First-principles data

Calculations on GeSi4C7 (space group P-6) (+1.5% shear strain between [11-20] and [1-100]) with PBE+D3 (remark: doubtful: the gap is so narrow that the bands may be inverted) yield an electron effective mass of 0.06 m₀.